r2SCAN+SOC run on SrBi6V4O20 in P-1, electrons (remark: The electrons are so heavy that they may hop rather than move in bands, which the calculation assumes) finished: highest power factor over relaxation time (600 K) = 5.0 ×10¹⁰ W/(m K² s), highest power factor over relaxation time (900 K) = 5.2 ×10¹⁰ W/(m K² s)
r2SCAN+SOC run on W3MoSe6S2 in P3m1, CB electrons (remark: The undoped crystal's own electrons and holes change the coefficient by 10 μV/K or more up to 10¹⁸ per cm³ at 600 K and up to 10¹⁹ at 900 K, and the second set's often at heavier doping and lower temperature too. Those values hang on the gap, and on giving electrons and holes the same relaxation time. r2SCAN usually makes a gap too narrow. HSE06 gives these bands a gap of 0.78 eV) finished: highest power factor over relaxation time (300 K) = 4.3 ×10¹⁰ W/(m K² s), highest power factor over relaxation time (600 K) = 12 ×10¹⁰ W/(m K² s), highest power factor over relaxation time (900 K) = 19 ×10¹⁰ W/(m K² s)
HSE06+SOC run on yttrium orthosilicate (Y2SiO5) in Pnma, CB electrons finished: highest power factor over relaxation time (300 K) = 7.6 ×10¹⁰ W/(m K² s), highest power factor over relaxation time (600 K) = 14 ×10¹⁰ W/(m K² s), highest power factor over relaxation time (900 K) = 19 ×10¹⁰ W/(m K² s)
r2SCAN+SOC run on Nd2Ti2O5S2 in I4/mmm, hole-type charge carriers (remark: The undoped crystal's own electrons and holes change the coefficient by 10 μV/K or more up to 10¹⁸ per cm³ at 900 K, and the second set's often at heavier doping and lower temperature too. Those values hang on the gap, and on giving electrons and holes the same relaxation time. r2SCAN usually makes a gap too narrow. In the DFT code and without spin-orbit coupling, HSE06 gives these bands a gap of 2.03 eV) finished: highest power factor over relaxation time (with a coefficient of at least 100 microvolt per K, 600 K) = 15 ×10¹⁰ W/(m K² s)
r2SCAN+SOC run on InGa5As4 in R3m, CB electrons (remark: The undoped crystal's own electrons and holes change the coefficient by 10 μV/K or more up to 10²¹ per cm³ at 300 K, up to 10²¹ at 600 K and up to 10²¹ at 900 K, and the second set's often at heavier doping and lower temperature too. Those values hang on the overlap, and on giving electrons and holes the same relaxation time. r2SCAN can close a real gap. HSE06 gives these bands no gap) finished: highest power factor over relaxation time (300 K) = 0.23 ×10¹⁰ W/(m K² s)
HSE06+SOC run on ZnH2C4O4 in C2/c, hole-type charge carriers finished: highest power factor over relaxation time (600 K) = 17 ×10¹⁰ W/(m K² s), highest power factor over relaxation time (900 K) = 18 ×10¹⁰ W/(m K² s)
HSE06+SOC run on Ag3VSe3S in R3m, CB electrons (remark: The electrons are so heavy that they may hop rather than move in bands, which the calculation assumes) finished: highest power factor over relaxation time (300 K) = 18 ×10¹⁰ W/(m K² s), highest power factor over relaxation time (600 K) = 24 ×10¹⁰ W/(m K² s), highest power factor over relaxation time (900 K) = 25 ×10¹⁰ W/(m K² s)
HSE06+SOC run on Ba2AlTe4 in P21/m, hole-type charge carriers finished: highest power factor over relaxation time (900 K) = 0.18 ×10¹⁰ W/(m K² s)
DFT-HSE06 run on yttrium oxytungstate (Y2WO6) in P212121, hole-type charge carriers (remark: The holes are so heavy that they may hop rather than move in bands, which the calculation assumes) finished: highest power factor over relaxation time (300 K) = 5.0 ×10¹⁰ W/(m K² s), highest power factor over relaxation time (600 K) = 8.8 ×10¹⁰ W/(m K² s), highest power factor over relaxation time (900 K) = 10 ×10¹⁰ W/(m K² s)
HSE06+SOC run on potassium nickel(IV) periodate (KNiIO6) in P312, hole-type charge carriers (remark: The holes are so heavy that they may hop rather than move in bands, which the calculation assumes) finished: highest power factor over relaxation time (300 K) = 9.0 ×10¹⁰ W/(m K² s), highest power factor over relaxation time (600 K) = 13 ×10¹⁰ W/(m K² s), highest power factor over relaxation time (900 K) = 14 ×10¹⁰ W/(m K² s)
HSE06+SOC run on Li4Ba3Sn8 in C2/m, electrons finished: highest power factor over relaxation time (300 K) = 7.6 ×10¹⁰ W/(m K² s)
HSE06+SOC run on Na2SrP4O12 in P4/nbm, hole-type charge carriers finished: highest power factor over relaxation time (900 K) = 9.0 ×10¹⁰ W/(m K² s)
r2SCAN+SOC run on BaSrSn in Pnma, CB electrons (remark: The undoped crystal's own electrons and holes change the coefficient by 10 μV/K or more up to 10¹⁹ per cm³ at 600 K and up to 10²⁰ at 900 K, and the second set's often at heavier doping and lower temperature too. Those values hang on the gap, and on giving electrons and holes the same relaxation time. r2SCAN usually makes a gap too narrow. HSE06 gives these bands a gap of 0.33 eV) finished: highest power factor over relaxation time (with a coefficient of at least 100 microvolt per K, 300 K) = 6.6 ×10¹⁰ W/(m K² s)
r2SCAN+SOC run on Bi4Te5S in Cm, holes (remark: The undoped crystal's own electrons and holes change the coefficient by 10 μV/K or more up to 10¹⁹ per cm³ at 300 K, up to 10²⁰ at 600 K and up to 10²⁰ at 900 K, and the second set's often at heavier doping and lower temperature too. Those values hang on the gap, and on giving electrons and holes the same relaxation time. r2SCAN usually makes a gap too narrow. HSE06 gives these bands a gap of 0.04 eV) finished: highest power factor over relaxation time (600 K) = 28 ×10¹⁰ W/(m K² s), highest power factor over relaxation time (900 K) = 42 ×10¹⁰ W/(m K² s)
HSE06+SOC run on Sr3GaP3 in Cmce, CB electrons finished: highest power factor over relaxation time (300 K) = 3.2 ×10¹⁰ W/(m K² s)
r2SCAN+SOC run on Bi2Te2O5(TeO3)2 in P21/c, electrons (remark: The electrons are so heavy that they may hop rather than move in bands, which the calculation assumes) finished: highest power factor over relaxation time (300 K) = 4.4 ×10¹⁰ W/(m K² s), highest power factor over relaxation time (600 K) = 6.0 ×10¹⁰ W/(m K² s), highest power factor over relaxation time (900 K) = 6.7 ×10¹⁰ W/(m K² s)
HSE06+SOC run on Ca11Al14O32 in C2, holes (remark: The holes are so heavy that they may hop rather than move in bands, which the calculation assumes) finished: highest power factor over relaxation time (900 K) = 0.20 ×10¹⁰ W/(m K² s)
HSE06+SOC run on thallium aluminum molybdate (TlAlMo2O8) in P-3m1, hole-type charge carriers finished: highest power factor over relaxation time (300 K) = 15 ×10¹⁰ W/(m K² s), highest power factor over relaxation time (600 K) = 21 ×10¹⁰ W/(m K² s)
r2SCAN+SOC run on BiTeSe3 in P21/m, hole-type charge carriers (remark: The undoped crystal's own electrons and holes change the coefficient by 10 μV/K or more up to 10²¹ per cm³ at 300 K, up to 10²¹ at 600 K and up to 10²¹ at 900 K, and the second set's often at heavier doping and lower temperature too. Those values, of which some even have their sign reversed, hang on the overlap, and on giving electrons and holes the same relaxation time. r2SCAN can close a real gap. HSE06 gives these bands no gap) finished: highest power factor over relaxation time (300 K) = 0.23 ×10¹⁰ W/(m K² s)
HSE06+SOC run on magnesium dimolybdate (MgMo2O7) in P21/c, hole-type charge carriers (remark: The holes are so heavy that they may hop rather than move in bands, which the calculation assumes) finished: highest power factor over relaxation time (300 K) = 5.6 ×10¹⁰ W/(m K² s)
HSE06+SOC run on Bi4Te3Se3 in Cm, electrons finished: highest power factor over relaxation time (with a coefficient of at least 100 microvolt per K, 900 K) = 14 ×10¹⁰ W/(m K² s)
r2SCAN+SOC run on SrZr2F10 in C2/c, hole-type charge carriers (remark: The holes are so heavy that they may hop rather than move in bands, which the calculation assumes) finished: highest power factor over relaxation time (300 K) = 5.3 ×10¹⁰ W/(m K² s), highest power factor over relaxation time (600 K) = 4.8 ×10¹⁰ W/(m K² s), highest power factor over relaxation time (900 K) = 4.0 ×10¹⁰ W/(m K² s)
HSE06+SOC run on SbAsTeSe2 in R3m, CB electrons finished: highest power factor over relaxation time (300 K) = 6.0 ×10¹⁰ W/(m K² s), highest power factor over relaxation time (600 K) = 34 ×10¹⁰ W/(m K² s), highest power factor over relaxation time (900 K) = 77 ×10¹⁰ W/(m K² s)
HSE06+SOC run on YAg2ScO4 in P-3m1, CB electrons finished: highest power factor over relaxation time (600 K) = 12 ×10¹⁰ W/(m K² s), highest power factor over relaxation time (900 K) = 26 ×10¹⁰ W/(m K² s)
r2SCAN+SOC run on As2Te2Se in R-3m, CB electrons (remark: The undoped crystal's own electrons and holes change the coefficient by 10 μV/K or more up to 10¹⁸ per cm³ at 600 K and up to 10¹⁹ at 900 K, and the second set's often at heavier doping and lower temperature too. Those values hang on the gap, and on giving electrons and holes the same relaxation time. r2SCAN usually makes a gap too narrow. HSE06 gives these bands a gap of 0.61 eV) finished: highest power factor over relaxation time (with a coefficient of at least 100 microvolt per K, 300 K) = 8.4 ×10¹⁰ W/(m K² s)
HSE06+SOC run on CaSnS2 in P21/m, CB electrons finished: highest power factor over relaxation time (300 K) = 3.1 ×10¹⁰ W/(m K² s), highest power factor over relaxation time (600 K) = 9.7 ×10¹⁰ W/(m K² s)
HSE06+SOC run on beta-arsenic telluride in R-3m, CB electrons finished: highest power factor over relaxation time (300 K) = 17 ×10¹⁰ W/(m K² s)
HSE06+SOC run on YAgO2 in P63/mmc, electrons finished: highest power factor over relaxation time (with a coefficient of at least 100 microvolt per K, 900 K) = 20 ×10¹⁰ W/(m K² s)
r2SCAN+SOC run on Rb2Si2O5 in C2/c, holes (remark: The holes are so heavy that they may hop rather than move in bands, which the calculation assumes) finished: highest power factor over relaxation time (300 K) = 5.2 ×10¹⁰ W/(m K² s), highest power factor over relaxation time (600 K) = 4.6 ×10¹⁰ W/(m K² s), highest power factor over relaxation time (900 K) = 4.7 ×10¹⁰ W/(m K² s)
HSE06+SOC run on lanthanum oxyorthosilicate (La2SiO5) in C2/c, hole-type charge carriers (remark: The holes are so heavy that they may hop rather than move in bands, which the calculation assumes) finished: highest power factor over relaxation time (300 K) = 6.5 ×10¹⁰ W/(m K² s), highest power factor over relaxation time (600 K) = 8.4 ×10¹⁰ W/(m K² s), highest power factor over relaxation time (900 K) = 9.1 ×10¹⁰ W/(m K² s)
r2SCAN+SOC run on delta-germanium disulfide in I41/acd, hole-type charge carriers finished: highest power factor over relaxation time (900 K) = 11 ×10¹⁰ W/(m K² s)
r2SCAN+SOC run on SnAs4Se7 in P-3m1, electrons (remark: The undoped crystal's own electrons and holes change the coefficient by 10 μV/K or more up to 10¹⁹ per cm³ at 600 K and up to 10¹⁹ at 900 K, and the second set's often at heavier doping and lower temperature too. Those values hang on the gap, and on giving electrons and holes the same relaxation time. r2SCAN usually makes a gap too narrow. HSE06 gives these bands a gap of 0.42 eV) finished: highest power factor over relaxation time (300 K) = 19 ×10¹⁰ W/(m K² s), highest power factor over relaxation time (600 K) = 40 ×10¹⁰ W/(m K² s), highest power factor over relaxation time (900 K) = 55 ×10¹⁰ W/(m K² s)